DFT results

Compound	Space group	Method	Remark	Density of states within about 0.4 eV of the Fermi energy [states/eV per atom]
Re3MoO12	Im-3m	revPBE	doubtful	0.200